Computed values

optB88-vdW predicts that FeB-type HfSi (Pnma) has a near-Fermi-level density of states (DOS, window half-width ≈ 0.2 eV) of 0.202 states/eV per atom.